When Mg8Cu5AuGe2 (C2/m) is calculated with r²SCAN, the average distance from Au to its 8 nearest neighbors is 2.761 Å and the average distance from Cu to its 8 nearest neighbors is 2.753 Å.
We ran r²SCAN on Cu3AuIn5Sn3 (Cm) and found that its average distance from Au to its 8 nearest neighbors is 2.846 Å and its average distance from Cu to its 8 nearest neighbors is 2.755 Å.
When Mg4CuAu2Ge (C2/m) is calculated with r²SCAN, the average distance from Au to its 8 nearest neighbors is 2.809 Å and the average distance from Cu to its 8 nearest neighbors is 2.809 Å.